Computed values

Within DFT-PBEsol, AgCuTeO (P4/nmm) is found to have a formation energy of -0.21 eV/atom.

A 2D slab of O6ReW (Amm2) (1L nanosheet) was studied in r2SCAN+rVV10 (remark: doubtful: it includes the strain energy of another functional's geometry), where its formation energy equals -1.83 eV/atom.

Within PET-OMAD-S (machine-learned potential), La6NS2Se3 (C2/m) is found to have a formation energy of -1.84 eV/atom.

Co3CsO6 (C2/m) was studied in DFT-r2SCAN, where its formation energy equals -1.38 eV/atom.

Within DFT (LDA), Ga2S2Se2Zn (Pm) (remark: doubtful: it includes the strain energy of another functional's geometry) is found to have a formation energy of -0.60 eV/atom.

Within WC, GeO8Ti2Zr (Cmm2) (remark: doubtful: it includes the strain energy of another functional's geometry) is found to have a formation energy of -2.80 eV/atom.

HfTaS3Se (Pm) was studied in HSE06+D3(BJ) (remark: doubtful: it includes the strain energy of another functional's geometry), where its formation energy equals -1.42 eV/atom.

Al2O6Sr3 (I4/mmm) was studied in r2SCAN+D4, where its formation energy equals -3.21 eV/atom. When Al2O6Sr3 (Pa-3) is measured, the formation enthalpy is -3544.7 kJ/mol (298 K).

Within MACE-MPA-0 (machine-learned potential), NiRh2S4 (Fd-3m) is found to have a formation energy of -0.48 eV/atom.

Nb4Co3Rh (Fmm2) was studied in DFT-HSE06 (remark: doubtful: it includes the strain energy of another functional's geometry), where its formation energy equals 0.10 eV/atom.

Within DFT-HSE06, CuO7P2Zn (C2/c) is found to have a formation energy of -2.00 eV/atom.

Within DFT-PBEsol, CGaTi2 (R3m) is found to have a formation energy of -0.81 eV/atom.